DFT results

| compound | system | theory | remark | result |
|---|---|---|---|---|
| α-cristobalite SiO2(101) with 4.9 single silanols per nm² | reaction O-H* + AlCl3 → O-AlCl2* + HCl (first ligand exchange), 1.63 nm² cell | RPBE//r2SCAN+rVV10 | r2SCAN+rVV10 missed its lab check on barriers; a lower path may exist | activation barrier from the adsorbed state 0.73 eV; TS energy vs. separated reactants -0.12 eV; reverse activation barrier measured from the adsorbed final state 0.46 eV; effective energy barrier including the desorption step (largest climb from any state to any later state) 0.80 eV |
| Si(100)-(2×1), with one Cl on each dimer atom | etch step (*Si)2(*SiCl)SiCl → the surface without it + SiCl2(g) (SiCl2 leaving, with its neighbour's Cl), 1.18 nm² cell | HSE06-D3(BJ)//r2SCAN+rVV10 | r2SCAN+rVV10 missed its lab check on barriers; for the first to leave a perfect terrace | Ea 5.08 eV; reverse reaction barrier with the products still adsorbed 0.11 eV |